Computed values

Formula, Case, Method, e33^clamped-ion [C/m²], "e33 − e33^(0), with e33^(0) the clamped-ion term [C/m²]", Frozen-ion elastic constant C33 [GPa]
"GaN (wurtzite), Mg content 16.7% and Hf content 16.7% of cation sites", "single-domain (0001) epitaxial film, 0% biaxial strain, alloy modeled by one Ga32Mg8Hf8N48 SQS", r²SCAN+rVV10, -0.77, 2.43, 390
wurtzite ZnS with Ca on 25% of the cation sites, "stress-free, one quasi-random Zn36Ca12S48 cell, single domain", r²SCAN+rVV10, -0.55, 1.27, 150
cation-deficient wurtzite Zn0.67Mg0.33O with 4.17% of cation sites vacant to compensate Ga on 8.33% of cation sites, "0 GPa, Zn26Mg16Ga4O48 quasirandom supercell, single configuration, one polar domain", r²SCAN+rVV10, -0.39, 2.24, 288
wurtzite ZnO containing 8.33 at.% cadmium relative to total cations, "single-domain (0001) epitaxial film, +1% biaxial strain, alloy modeled by one Zn44Cd4O48 SQS", r²SCAN+rVV10, -0.65, 2.16, 286